Within WC, the (11-20) surface of wurtzite ZnS in P63mc (3.8 Å film) is found to have a computed bandgap energy of 3.29 eV. As measured, bulk ZnS (2H, P63mc) has a band gap of 3.91 eV (2 K, gap at Gamma).
Within PET-OMAD-S (machine-learned potential), Ga3Ge2 (10-11) in R-3m (film thickness 10.5 Å) is found to have an E_surf of 0.43 J/m^2.
SiGe2N4 (010) in P2_1/m (film thickness 4.5 Å) was studied in r2SCAN, where its ionisation energy equals 6.19 eV.
Neutral W_Se (site 1 of 4) in TaW2MoSe8 in Pmm2 (simulation box of 24 atoms) was studied in rev-vdW-DF2, where its DOS within ~0.4 eV of EF equals 0.104 states/eV per atom.